First-principles data

DFT-PBEsol gives ordered Ta0.5Nb0.5Ru(110) (space group P4/mmm) (4.3 Å slab) (remark: doubtful: it includes the strain energy of another functional's geometry) a surface energy of 2.66 J m-2.

DFT (LDA) predicts that I substituting for Se (next to 3 W) in TaWS2Se2 (space group P3m1) (1 in 8) (remark: doubtful: it includes the strain energy of another functional's geometry) has an energy of substitution of 0.86 eV.

DFT-PBE gives a 2D slab of MoReS4 (space group Pm) (2-layer) an electronic DOS in a window of about ±0.2 eV centered on the Fermi energy of 0.485 states/eV per atom.

vdW-DF gives GaAl2PAs2 (space group Pm) a theoretical maximum gap around the Fermi energy of 1.576 eV and a theoretical highest occupied to lowest unoccupied eigenvalue gap of 1.576 eV.